Formula & Space group & Case & Method & Calculated E$_{g}$ [eV] & expt. \\
\hline
ZnIn$_{2}$Se$_{4}$ (zinc indium selenide) & R3m & - & optB88-vdW & 0.00 & ZnIn2Se4 (defect chalcopyrite, I-4): band gap = 1.82 eV (photoelectric) \\
Pb$_{4}$Zr$_{3}$TiO$_{12}$ (lead zirconium titanium oxide) & P4/mmm & at 2 GPa & HSE06 & 2.97 & - \\
PbCd$_{2}$ZnSe$_{4}$ (lead cadmium zinc selenide) & P1 & Cm order with 54% unlike pairs & PBEsol & 0.91 & - \\
Cs$_{2}$AuBi intermetallic & Cmcm & - & GW (G₀W₀@PBEsol) & 1.43 & - \\